DFT results

According to r2SCAN with HSE06 band edges, the Mo/diamond(111) interface (remark: this method failed its lab check) has a Schottky barrier to the conduction band of 4.28 eV and a Schottky barrier to the valence band of 1.01 eV.
At the r2SCAN+rVV10 level, Au(001) on In2O3(11−20) (corundum structure) (remark: this method failed a lab check: a work of adhesion's change between two substrates) shows a work of separation of 1.12 J m-2, a work of adhesion (limited to the metal's work of cohesion) of 1.12 J m-2 and a θc of 101 degrees.
At the r2SCAN+rVV10 with HSE06 band edges level, TiNiSn(110) with a NiFe₂O₄(100) [spinel (110)] overlayer shows a valence band offset of NiFe₂O₄ with respect to TiNiSn of -1.07 eV and a conduction band offset of NiFe₂O₄ with respect to TiNiSn of 0.85 eV.
At the HSE06 + spin-orbit coupling level, the In₀.₃₁₂₅Al₀.₅Ga₀.₁₈₇₅As/AlAs heterojunction, strained to GaAs (001) shows a conduction band offset of AlAs with respect to In₀.₃₁₂₅Al₀.₅Ga₀.₁₈₇₅As of -0.092 eV, a valence band offset of In₀.₃₁₂₅Al₀.₅Ga₀.₁₈₇₅As with respect to AlAs of 0.404 eV, a theoretical bandgap of In₀.₃₁₂₅Al₀.₅Ga₀.₁₈₇₅As of 1.659 eV and a theoretical bandgap of AlAs of 1.971 eV.
According to r2SCAN+rVV10, InPO₄(010) on CaMg₂N₂(101̄1) has a work of separation of 1.17 J m-2, a closest atomic contact across the interface of 1.96 Å and an interface dipole potential of 3.63 eV.
At the HSE06 + spin-orbit coupling level, the InₓGa₁₋ₓAs (x = 0.9375)/In₀.₆₈₇₅Ga₀.₃₁₂₅As₀.₆₂₅Sb₀.₃₇₅ heterojunction, strained to GaSb (001) shows a conduction band offset of In₀.₆₈₇₅Ga₀.₃₁₂₅As₀.₆₂₅Sb₀.₃₇₅ with respect to In₀.₉₃₇₅Ga₀.₀₆₂₅As of 0.222 eV, a valence band offset of In₀.₉₃₇₅Ga₀.₀₆₂₅As with respect to In₀.₆₈₇₅Ga₀.₃₁₂₅As₀.₆₂₅Sb₀.₃₇₅ of -0.302 eV, a theoretical bandgap of In₀.₉₃₇₅Ga₀.₀₆₂₅As of 0.241 eV and a theoretical bandgap of In₀.₆₈₇₅Ga₀.₃₁₂₅As₀.₆₂₅Sb₀.₃₇₅ of 0.160 eV.
According to r2SCAN+rVV10 with HSE06 band edges, a vertical MoₓW₁₋ₓS₂ (x = 0.75)/PtSe₂ heterostructure of monolayers (remark: this method failed a lab check: barrier for holes) has a valence band offset of PtSe₂ with respect to Mo₀.₇₅W₀.₂₅S₂ of 0.253 eV.
At the r2SCAN+rVV10 level, monoclinic MoO₂(010) on rhombohedral MoS₂(0001) shows a closest atomic contact across the interface of 3.03 Å and an interface dipole potential of 1.28 eV.
At the r2SCAN+rVV10 with HSE06 band edges level, ScAuSn(110) with a hexagonal CdS(112̄0) overlayer shows a valence band offset of CdS with respect to ScAuSn of -1.90 eV and a conduction band offset of CdS with respect to ScAuSn of 0.14 eV.
At the r²SCAN level, the ScSe/Ge(110) interface shows an energy per unit interface area of 0.40 J m-2.
At the r²SCAN level, ScNiSi on O-terminated diamond(110) shows an energy per unit interface area of -2.18 J m-2.
At the r2SCAN+rVV10 level, bilayer AgGaP2Se6 shows an interlayer normal stiffness of 45.3 GPa/nm, a shear stiffness of 13.4 GPa/nm and a vertical distance between the layers' facing surface atoms of 3.292 Å.
At the r2SCAN+rVV10 with HSE06 band edges level, monolayer α-In2Se3 (tetrahedral In down) on TaN(110) (remark: the sheet didn't stay whole; this method failed a lab check: a barrier's change between two contacts, against spectra) shows a Schottky barrier to the conduction band of 0.527 eV and a Schottky barrier to the valence band of 1.011 eV.
At the HSE06 + spin-orbit coupling level, AlN/Al0.25Ga0.75N on GaN(0001) (remark: this method failed a lab check: barrier for holes) shows a valence band offset of AlN with respect to Al₀.₂₅Ga₀.₇₅N of -0.305 eV.
According to r2SCAN+rVV10 with HSE06 band edges, Ba(110) on TeO2(100) (paratellurite structure) (remark: the interface didn't stay intact) has a Schottky barrier to the conduction band of 1.13 eV.
At the r2SCAN+rVV10 with HSE06 band edges level, GaP(100) with a SrCaGe(001) overlayer shows a valence band offset of SrCaGe with respect to GaP of 0.80 eV and a conduction band offset of SrCaGe with respect to GaP of -0.55 eV.